Crystal & Space group & System & Method & Volume [Å³/atom] \\
\hline
Ge$_2$Si & Pmn2$_1$ & -1.5% strain applied along the [001] axis & GFN1-xTB (tight binding) & 23.4 \\
TaNbWC$_3$ & P3m1 & -1.5% strain applied along the [0001] axis & GGA-PBEsol & 10.6 \\